La6CSb2 in Fm-3m, (111) surface, 5.8 Å film | r2SCAN | density of states within about 0.2 eV of the Fermi level: 1.661 states/eV per atom